DFT results

DD-r2SCANH with spin-orbit coupling run on In2Te6Zn3 (R3) finished: excess of the least direct gap over the band gap by DD-r2SCANH = 0.00 eV